compound & case & method & remark & harmonic wavenumber of the highest localised defect vibration (host immobilised) [cm-1] & q$_{Bader}$ of that Cl [e] \\
\hline
Cl on O's site in amorphous In-Ga-Zn oxide (In:Ga:Zn = 3:2:1) & charge +1, as a chloride ion, with Cl bonded to Ga at 2.35 Å, In at 2.48 Å & r²SCAN & a learned potential made the glass & 263 & -0.60 \\